Calculated properties

Within PBE, intermetallic CaPb5Sn2 (space group I4/mmm) is found to have a net magnetic moment μ of 0.0 μB/atom. Within r²SCAN, Ba(ClO3)2·H2O (space group C2/c) is found to have a net magnetic moment μ of 0.0 μB/atom. Ca5Al5Si3H2 (space group R3m) was studied in r²SCAN, where its net magnetic moment μ equals 0.0 μB/atom. the cesium silver palladium chloride Cs2AgPdCl5 (space group P4/mmm) was studied in HSE06, where its net magnetic moment μ equals 0.0 μB/atom.